Calculated properties

DFT (r2SCAN) gives La3Th3PaO13 in R-3 a magnetization M of 0.00 μB/atom.

DFT (r2SCAN) gives Li2ReI6 in P-31m a magnetization M of 0.00 μB/atom.

hybrid DFT (HSE06) predicts that tetragonal Na3SbS4 in P-42_1c has a magnetization M of 0.00 μB/atom.

DFT (r2SCAN) predicts that Fe2TaAl in Cm (remark: the magnetic order is undecided) has a magnetization M of 0.00 μB/atom.

DFT (r2SCAN) predicts that AlB in P2/m has a magnetization M of 0.00 μB/atom.

DFT (r2SCAN) gives Nb5N4 in P321 a magnetization M of 0.00 μB/atom.

DFT (r2SCAN) gives CuBO3 in R-3c a magnetization M of 0.00 μB/atom.

r²SCAN+rVV10 gives Bi2Sn3Te2S4 in R-3m a magnetization M of 0.00 μB/atom.